First-principles data

bare (0001)-oriented β-Si3N4 surface, C atom (bonded to 3 H and N; one of 2 alike) of intact adsorbed HNMe2, surface concentration Γ = 0.67 nm⁻²; HSE06 ΔSCF on r²SCAN+rVV10 geometries (remark: its lab check passed, but had no case like this; the surface is metastable, as it has a lower form); C 1s binding energy (referenced to the vacuum level of the adsorbate-free surface, calibrated to one measured line): 291.75 eV